Calculated properties

potassium tetratitanate (K2Ti4O9) in C2/m, monoclinic by HSE06 → net magnetization 0.0 Bohr magnetons per atom
NaZn2GaTe4 in I-42m, tetragonal by r2SCAN+rVV10 → net magnetization 0.0 Bohr magnetons per atom
ZnTi3N2 in P63/mmc, hexagonal by r2SCAN → net magnetization 0.0 Bohr magnetons per atom
BaYAgTe3 in Cmcm, orthorhombic by HSE06+D3 → net magnetization 0.0 Bohr magnetons per atom